Simulation summary

| Compound | Symmetry | Method | Density ρ [g/cm^3] | Cohesive energy [eV atom⁻¹] | DOS at the Fermi level [per eV per atom] |
|---|---|---|---|---|---|
| BaCu₂P₂ | I4/mmm, No. 139 | r²SCAN | 5.63 | 3.96 | 0.50 |